When O_i in a-InGaZnO4 (at a site where it rests at charge 0 as a peroxide ion, with O bonded to Ga at 2.00 Å, Zn at 2.28 Å, and O bonded to Ga at 1.93 Å, Zn at 2.14 Å, In at 2.43 Å, Fermi level at the conduction band minimum, against ½O2) is calculated with HSE (remark: a learned potential made the glass; not checked against measurements, and a related check on crystals missed; one site in one model; includes a lasting rearrangement of the glass), the E^f (q = -2) is -0.86 eV.
We ran GGA-PBEsol on amorphous Al3Zr (melt-quenched) (remark: a learned potential made the glass) and found that its minimum Zr–Zr nearest-neighbour separation is 3.03 Å, its shortest Zr–Al distance is 2.67 Å and its minimum Al–Al nearest-neighbour separation is 2.48 Å.
We ran r2SCAN ΔSCF on an In atom (with a share of the trapped electrons; neighbours O at 2.10, 2.29 and 2.31 Å; nearest metal In at 3.26 Å; 1.68 Å from the defect) at an O vacancy holding one H (charge -1; as H on metal; the missing O was bonded to 1 In, 1 Ga and 1 Zn; nearest metals In at 1.7 Å, In at 2.0 Å, In at 2.3 Å, Zn at 2.3 Å and Zn at 3.7 Å) in amorphous 5:1:6 indium-gallium-zinc oxide (remark: not checked against measurements; a learned potential made the glass; the structure isn't a minimum in HSE06; metals trap two of the electrons, and in HSE06 such forms are almost never as stable as charge +1; without the cell's charged background, about 0.2 eV higher per unit of positive charge) and found that its XPS chemical shift ΔEb of the In 3d level relative to its mean in the defect-free film is -0.31 eV.
We ran HSE06-D3(BJ)//r2SCAN+rVV10 on the reaction N-H* + Mo(NtBu)2(NMe2)2 → N-Mo(NtBu)2(NMe2)* + HNMe2 (Mo(NtBu)2(NMe2)2 = bis(tert-butylimido)bis(dimethylamido)molybdenum) on AlN(0001) slab in which three of every four top aluminum atoms carry NH2 and the fourth carries NH3 (1.00 nm² supercell) (remark: r2SCAN+rVV10 missed its lab check on barriers; a lower path may exist; the polar slab has an unscreened field) and found that its ETS relative to the separated reactants is 0.28 eV.
When α-ThSi2-type LaSi2 (No. 141) ((101) surface orientation, in-plane transport direction orthogonal to [010], no grain boundaries, purely diffuse surface scattering) is calculated with r2SCAN + a Boltzmann size-effect model (remark: not checked against measurements; its bulk resistivity comes from a calculation that missed its lab check), the 295 K resistivity of a square nanowire, 5 nm × 5 nm cross-section is 56.6 uOhm cm, the 295 K resistivity of a square nanowire, 10 nm × 10 nm cross-section is 39.6 uOhm cm and the 295 K resistivity of a square nanowire, 20 nm × 20 nm cross-section is 31.3 uOhm cm.
When the reaction [C2H2N3]* + MoCl5 → Cl* + [C2H2N3]MoCl4 at a full inhibitor layer of 1,2,4-triazole (bound by triazole + NH2* → C2H2N3* + NH3; 3.4 per nm²) on amorphous Si3N4 with 4.3 NH2 and 4.3 NH per nm² (1.16 nm² cell, gas at 10 Pa) is calculated with transition-state theory on optB88-vdW//r2SCAN+rVV10 (remark: not checked against measurements; its edge-sharing tetrahedra may be unusually reactive; one patch of a glass that a learned potential made; the slab has a lower form; with estimated vibrations), the log10 k in s⁻¹ for the product desorption step at 400 °C is 13.1.
We ran RPBE on r2SCAN geometries on 1/3[11-20](0001) slip in AlTi2N (No. 194) (glide plane in the 2.24 Å interlayer gap) (remark: not checked against measurements) and found that its unstable stacking energy, atoms relaxed only perpendicular to the fault plane is 1560 mJ/m².
We ran r²SCAN on SiC (F-43m) (in shear on (111) along [11-2], other stresses relaxed) and found that its ΔV/V0 at shear strain γ = 42% is -4.7 %, its ΔV/V0 at shear strain γ = 45.5% is -5.7 %, its ΔV/V0 at shear strain γ = 49% is -6.9 % and its ΔV/V0 at shear strain γ = 52.5% is -9.0 %.
We ran HSE06 on r2SCAN geometries on an O atom (bonded to 3 In and 1 Zn; 3.17 Å from the defect) at an O vacancy (charge 0; the missing O was bonded to 2 In and 1 Ga; nearest metals In at 1.7 Å, In at 2.3 Å, Ga at 2.4 Å, Ga at 3.1 Å and Zn at 3.5 Å) in amorphous 3:1:2 indium-gallium-zinc oxide (remark: such values missed their lab check; a learned potential made the glass; it may ionize in a larger cell) and found that its ¹⁷O quadrupolar coupling constant C_Q is 3.50 MHz.
We ran optB88-vdW//rev-vdW-DF2 on the CHC adlayer on the Ni/Si-terminated NiSi(010) surface (b < a < c) (surface cell area 1.16 nm²) (remark: not checked against measurements; the surface itself rearranges) and found that its adlayer formation energy per adsorbate at 1.7/nm², with gaseous CH4 and H2 as reference states is 2.59 eV, its adlayer formation energy per adsorbate at 3.5/nm², with gaseous CH4 and H2 as reference states is 2.61 eV, its adlayer formation energy per adsorbate at 4.3/nm², with gaseous CH4 and H2 as reference states is 2.77 eV, its adlayer formation energy per adsorbate at 6.1/nm², with gaseous CH4 and H2 as reference states is 3.00 eV, its adlayer formation energy per adsorbate at 6.9/nm², with gaseous CH4 and H2 as reference states is 3.07 eV and its adlayer formation energy per adsorbate at 8.7/nm², with gaseous CH4 and H2 as reference states is 3.34 eV.
We ran PBEsol ΔSCF on r2SCAN+rVV10 geometries on a surface Ru atom (bonded to O and 9 Ru, and to Zr of the adsorbate; 1.2 Å below the adsorbate-free surface's top heavy atom) beside intact adsorbed Zr(NMe2)4 on Ru(0001) slab with an ordered (2×2) overlayer of O adatoms in threefold hcp positions (¼ monolayer) (surface coverage 0.99 nm⁻²) (remark: its lab check passed, but had no case like this) and found that its Ru 3d5/2 binding energy (referenced to the Fermi level, calibrated to one measured line) is 279.87 eV and its Ru 3d5/2 relative binding energy (substrate line set to zero) is -0.12 eV.
We ran RPBE//rev-vdW-DF2 on surface decomposition of SiH3I* to SiH2I* + H* on the Si termination of TaSi2(10-12) (remark: it probably has a faster way to split; the saddle is mainly another motion than the bond's breaking; the top lies below the separated reactants or products) and found that its ETS − E(gas-phase reactant) is 0.26 eV.